## AgAl5 in P-3m1, no. 164, (10-10) facet, 5.0 Å film
GGA-PBEsol results
density of states within about 0.2 eV of the Fermi level: 0.434 states/eV per atom

## CoCuO3 in R-3, no. 148, iron substituting for cobalt, 1 in 8
HSE results
largest spin moment on one atom: 1.411 μB

## ordered Ga0.5Al0.5P0.5As0.5 in P3m1, no. 156, (11-20) facet, 7.8 Å film
MS2 results
electron affinity: 3.86 eV

## Ag4SnSe5, (001)-oriented film, about 8 Å thick, with Pb for the outermost Sn
GGA-PBEsol results
work function: 4.71 eV